| compound | symmetry | system | method | remark | result |
|---|---|---|---|---|---|
| rhombohedral Hf2Mn3Ir | R-3m, rhombohedral | -2% biaxial strain in the (11-20) plane | r2SCAN | not the ground state | mean atomic volume 15.6 Å³/atom |
| rhombohedral BaPd2Sn | R-3m, rhombohedral | - | MACE-MPA-0 (machine-learned potential) | - | lowest ω_opt(Γ) (< 0 if imaginary) 43.48 1/cm |